α-quartz SiO<sub>2</sub>, C<sub>Si</sub>–F<sub>O</sub> pair, in its lowest form at each charge; DD-r2SCAN (remark: depends on the cell's size; its two charges lie on unlike sites or axes; not checked against measurements); ∂(ε(0/-1) − E<sub>VBM</sub>)/∂P -190 meV/GPa; pressure coefficient of E<sub>C</sub> − ε(0/-1) 319 meV/GPa